DFT results

Compound  Space group  Theory  Formation enthalpy [eV/atom]
AmP3O9  C222_1, orthorhombic  r2SCAN meta-GGA  -2.6
Ca2IrCuAl4  Amm2  r2SCAN meta-GGA  -0.6
MgRh2Bi  I4/mmm, tetragonal  r2SCAN meta-GGA  -0.3
Sc6P5Cl  C2/m, monoclinic  r2SCAN meta-GGA  -1.7
Sn4O(PO4)2  P-1, triclinic  r2SCAN meta-GGA  -1.9
PdPuO4  P2_1/c, monoclinic  r2SCAN meta-GGA  -1.9
Mg3PdZn2  Cmmm, orthorhombic  r2SCAN meta-GGA  -0.3
Pb2ZrTiO6  R3  r2SCAN meta-GGA  -2.6
NiPdSe  Pnma, orthorhombic  r2SCAN meta-GGA  -0.2
Cu2RhGa  P4/mmm  r2SCAN meta-GGA  -0.3
Zr5Co4Zn  P4/mmm, tetragonal  r2SCAN meta-GGA  -0.3
MnAl2Se3S  P1, triclinic  r2SCAN meta-GGA  -1.1
C2H6KO6P  P2_1/c, monoclinic  r²SCAN+rVV10  -1.3
CsZnCrCl6  P312, trigonal  r²SCAN+U+rVV10  -1.6
Ag7S2BrCl2  Imm2, orthorhombic  r2SCAN meta-GGA  -0.3
Ca2IClF2  P4mm, tetragonal  r²SCAN+rVV10  -3.3